* Sc6SbSe4 (#12), (131) slab: r²SCAN surface energy 0.57 J/m2
* Rb3AlO3 (#12): r²SCAN volume 19.4 Å³/atom
* Ag2GeS3 (Cmc21): r²SCAN density 4.76 g/cm³, energy above competing phases 5 meV/atom, cohesive energy 3.36 eV/atom [experiment: density = 4.828 g/cm³ (orthorhombic, calculated from lattice parameters, X-ray)]
* ordered Mg0.25Cd0.5Zn0.25S (#82): Boltzmann equation in r2SCAN+rVV10 share of the lattice thermal conductivity that is tunnelling between modes at 300 K by the Boltzmann equation in r2SCAN 1.00 %, ratio of the best direction's lattice thermal conductivity to the worst's at 300 K by the Boltzmann equation in r2SCAN 1.07, lattice thermal conductivity in its worst direction at 300 K by the Boltzmann equation in r2SCAN 7.70 W/(m K), mean width of the phonons, as a share of their frequency, at 300 K by the Boltzmann equation in r2SCAN 1.40 %, mean lattice thermal conductivity in r2SCAN with dispersion forces at 300 K 8.06 W/(m K)
* K2AgTaTe4 (#70): HSE computed band gap 2.02 eV
* CsTaSBr4 (C2), wavelength: 589: HSE06 with independent particles absorption coefficient at 589 nm on HSE06's bands 0 per μm, electronic permittivity by independent particles on HSE06's bands 3.88, Abbe number on HSE06's bands 14.3
* LuSnSbO6 (#149), temperature: 300, mass of: Lu, mass: 45.0: Boltzmann equation in r2SCAN, with Lu's mass set to 45 mean lattice thermal conductivity at 300 K by the Boltzmann equation in r2SCAN, with one element's mass changed 15.11 W/(m K), lattice thermal conductivity in its best direction at 300 K by the Boltzmann equation in r2SCAN, with one element's mass changed 17.21 W/(m K), lattice thermal conductivity in its worst direction at 300 K by the Boltzmann equation in r2SCAN, with one element's mass changed 10.90 W/(m K), ratio of the best direction's lattice thermal conductivity to the worst's at 300 K by the Boltzmann equation in r2SCAN, with one element's mass changed 1.58, mean lattice thermal conductivity with one isotope of each element at 300 K by the Boltzmann equation in r2SCAN, with one element's mass changed 15.38 W/(m K), mean width of the phonons, as a share of their frequency, at 300 K by the Boltzmann equation in r2SCAN, with one element's mass changed 0.94 %
* AgPtO2 (#10), (20-1) slab: r²SCAN (remark: may be polar) surface energy 0.96 J/m2
* TiNb3N4 (Pm-3m): r²SCAN magnetic moment 0.00 μB/atom
* CaDyScSe4 (#10): r2SCAN, at 300 K with vibrations volume at 300 K with vibrations by r2SCAN 27.59 Å³ per atom
* ordered Sc0.25Al0.75N (#31), (110) slab: r²SCAN surface energy 2.10 J/m2
* Cu2InAlSe4 (I-4): HSE computed least direct gap 1.48 eV, computed band gap with spin-orbit coupling 1.40 eV
* Co3Pt8 (#12): r²SCAN bulk modulus 237 GPa
* GaAl2N3 (#36), temperature: 600, bands: hse06, carriers: holes, doping: 19: AMSET without the carriers' screening of phonons (r2SCAN's bands fitted to HSE06's, with spin-orbit coupling) Seebeck coefficient with 10¹⁹ holes per cm³ at 600 K by AMSET 456 μV/K, peak power factor with holes at 600 K by AMSET 9.4 μW/(cm K²), peak power factor with holes at 600 K by AMSET along the best axis 9.8 μW/(cm K²), ratio of the best axis's peak power factor with holes at 600 K by AMSET to the worst axis's at that doping 1.0, peak figure of merit with holes at 600 K for an assumed lattice 0.38
* Cs2HgTe (#225): HSE computed band gap 2.44 eV
* Ge2TeS2 (Cc): r²SCAN electronic permittivity by r2SCAN 6.39
* TaNi5Cu2 (I4/mmm), (116) surface, no spin: r²SCAN work function 4.76 eV
* SrY4Mg5 (#123): r²SCAN formation energy -0.09 eV/atom
* SiAsSe (P-1): r2SCAN+rVV10 magnetic moment 0.00 μB/atom
* Ca2ZnO3 (#36): r²SCAN highest vibration at Γ, without the longitudinal shift 542 cm⁻¹, strongest Raman line between 120 and 400 cm⁻¹ 377 cm⁻¹, scattering efficiency of the strongest Raman line between 120 and 400 cm⁻¹ 43.6 10⁻⁹ per cm and steradian, share of the strongest Raman line between 120 and 400 cm⁻¹ in the spectrum's area 37 %, scattering efficiency of all the Raman lines between 120 and 400 cm⁻¹, longitudinal ones aside 104.7 10⁻⁹ per cm and steradian
* NdCu3Fe4O12 (#204), double counting: fixed, kelvin: 600: PBEsol+DMFT at 600 K with a fixed double counting, paramagnetic (remark: 4f levels left out; 4f moments left out) paramagnet's gap by DMFT 0.0 eV, paramagnet's largest lasting local moment along one axis by DMFT 3.35 μB, largest instantaneous local moment along one axis by DMFT 3.55 μB
* Hg3BeTe4 (#121), temperature: 300: Boltzmann equation in r2SCAN+rVV10 mean lattice thermal conductivity at 300 K by the Boltzmann equation in r2SCAN 0.70 W/(m K), lattice thermal conductivity in its worst direction at 300 K by the Boltzmann equation in r2SCAN 0.61 W/(m K), ratio of the best direction's lattice thermal conductivity to the worst's at 300 K by the Boltzmann equation in r2SCAN 1.20, mean width of the phonons, as a share of their frequency, in r2SCAN with dispersion forces at 300 K 6.5 %, share of the lattice thermal conductivity that is tunnelling between modes in r2SCAN with dispersion forces at 300 K 14.31 %
* Y3InO6 (#148): the Bethe-Salpeter equation (on r2SCAN's bands) binding energy of the lowest singlet exciton by the Bethe-Salpeter equation 0.425 eV, height of the lowest singlet exciton above the lowest triplet 165.0 meV, best-polarised oscillator strength of the first bright exciton 2.2 per nm³, total oscillator strength of the first bright exciton 1.466 per nm³, separation of the lowest singlet from the first that isn't dark 77 meV, height of the first bright exciton above the lowest singlet 77 meV
* chalcopyrite ZnSiAs2: Boltzmann equation in r2SCAN share of the lattice thermal conductivity that is tunnelling between modes at 300 K by the Boltzmann equation in r2SCAN 0.72 %, ratio of the best direction's lattice thermal conductivity to the worst's at 300 K by the Boltzmann equation in r2SCAN 1.08, lattice thermal conductivity in its worst direction at 300 K by the Boltzmann equation in r2SCAN 20.90 W/(m K), mean width of the phonons, as a share of their frequency, at 300 K by the Boltzmann equation in r2SCAN 0.46 %, mean lattice thermal conductivity in r2SCAN at 300 K 22.0 W/(m K) [experiment: thermal conductivity = 0.14 W/(cm K) (300 K)]